NbW3SSe7 [P3m1] by r2SCAN+D3(BJ) → volume per atom 20.5 Å3/atom
Pt2Al [Pnma], biaxial ε∥ = +1.2%, (010) plane by r2SCAN meta-GGA → average DOS within approximately ±0.4 eV of the Fermi level 0.349 states/eV per atom, E(ε) − E(0) 3.598 meV per atom, mean in-plane stress σ∥ (positive = tensile) 3.107 GPa
WRu2Ni3Al4 [P4mm] by DFT-LDA → calculated band gap Eg 0.00 eV
BeHgZnCdS4 [Cm] by BEEF-vdW → ΔHf -0.63 eV per atom
ZrNb2Pt [Ama2], at 1.5 gigapascals by r2SCAN meta-GGA → length of lattice vector a 5.231 Å, lattice parameter b 7.432 Å, c-axis length 7.404 Å, density 10.89 g/cm³, mean nearest-neighbour distance 2.684 Å, smallest first-neighbour distance of zirconium 2.602 Å
Cd2Be3S5 [I-4m2] by HSE06 hybrid DFT → density 3.758 g/cm³, mean nearest-neighbour distance 2.217 Å, length of lattice vector a 3.644 Å, c-axis length 27.43 Å, ⟨d⟩ from the S site to its 4 NNs 2.292 Å
PdGa [Pnma] by DFT (PBEsol) → optical reflectivity at a wavelength of 589 nm 52.62 %, refractive index at 589 nm 2.181, optical constant k at λ = 589 nm 2.880, refractive index at 193 nm 1.563, optical constant k at λ = 193 nm 2.094
LaPtPb2Si [I4mm] by PET-OMat-S (machine-learned potential) (remark: without LO-TO splitting) → highest Γ-point phonon frequency 377 cm^-1